Simulation summary

TiNbMo2N4 (titanium niobium molybdenum nitride) (P-3m1); r²SCAN; D_calc: 7.996 g/cm³; ⟨d_NN⟩: 2.143 Å; cell length a: 2.923 Å; unit cell dimension c: 21.81 Å; average distance from the Ti site to its 6 nearest neighbors: 2.167 Å
CrCo2 (Pnma), on the lattice of CrRh2; r²SCAN; net magnetic moment μ: 2.25 μB per atom
HgZn5Te6 (mercury zinc telluride) (P3m1); SevenNet-l3i5 (machine-learned potential); wavenumber of the lowest-lying optical phonon at the Brillouin zone centre (negative if imaginary): 19.47 cm^-1
Fr2KI3 (P-3m1), P-3m1 order with 17% unlike pairs; CAM-B3LYP; computed band gap E_g: 7.03 eV
SbSe2 (R-3m); r²SCAN; computed band gap E_g: 0.00 eV
rhombohedral arsenic, +2.4% equibiaxial strain in (0001); PBEsol+D3(BJ) (remark: without LO-TO splitting); highest optical phonon frequency at Γ: 216 cm^-1 [measured: unstrained As (A7, R-3m): highest zone-centre phonon 257 cm⁻¹ (A1g mode, approximate, Raman spectroscopy)]
Ir4AgCu (Amm2), +1.2% uniaxial strain along [010]; HSE; density of states N(E) averaged over approximately E_F ± 0.2 eV: 0.665 states/eV per atom; energy difference ΔE with respect to the unstrained lattice: 1.809 meV/atom; uniaxial normal stress (compression negative): 3.073 GPa
MnCd2Bi3S6 (manganese cadmium bismuth sulfide) (C2/m), in the MnCo2Bi3S6 lattice; DFT-LDA; density of states N(E) averaged over approximately E_F ± 0.4 eV: 0.406 states/eV per atom; spin polarisation near the Fermi level: -10.68 %; highest spin moment of any atom: 2.786 μB
Cd2Be4Se3Te3 (P3m1); M06-SX; computed smallest direct gap: 1.450 eV
HfTiBr6 (hafnium titanium bromide) (Fm-3m); WC (remark: not the ground state); density of states N(E) averaged over approximately E_F ± 0.2 eV: 0.606 states/eV per atom; spin polarisation near the Fermi level: 97.37 %; highest spin moment of any atom: 1.400 μB
CeRu2As2 (cerium ruthenium arsenide) (I4/mmm), in the CeRu2P2 lattice; DFT-LDA; density of states N(E) averaged over approximately E_F ± 0.2 eV: 0.853 states/eV per atom
Nb-Ir-Co compound NbIr2Co (Ama2); PET-OMat-S (machine-learned potential); Hill shear modulus: 139.5 GPa; VRH-averaged elastic modulus E: 358.1 GPa; ΔE relative to Cmcm: 12.91 meV/atom; Poisson's ratio (Voigt–Reuss–Hill average): 0.284; polycrystalline P-wave velocity: 5.449 km s⁻¹; isotropic aggregate V_S: 2.994 km s⁻¹
LaMn2In2B (lanthanum manganese indium boride) (P4/mmm); BEEF-vdW; atomic volume: 19.1 A^3/atom
C7H3F2P (P2_1/m); HSEsol; computed smallest direct gap: 3.610 eV
cinnabar (HgS) (P3221), +3% shear strain between [1-100] and [11-20]; QSGW; computed smallest direct gap: 3.090 eV [measured: unstrained HgS (α (cinnabar, hexagonal), P3121): band gap 2.0 eV]
δ-Pd2Al3 (P-3m1), [0001], [11-20] shear strain component = +3.38%; GGA-PBEsol; computed band gap E_g: 0.00 eV